Simulation summary

Compound & Symmetry & Case & Functional & Result \\
\hline
AlBP2 & P3m1 & under biaxial strain of -1% in the (0001) plane & SCAN & hole mass (harmonic mean over directions) 0.435 m_e \\
In2SeTe & Cm & -2.4% axial strain in the [100] direction & PBE+D4 & volume 32.2 Å³/atom \\